Compound; Space group; System; Functional; Root-mean-square displacement of Nd along one axis at 298 K by r2SCAN [Å]
neodymium scandium hafnium nitride (NdSc7Hf8N16); R-3m, rhombohedral; element: Nd; r²SCAN, harmonic; 0.048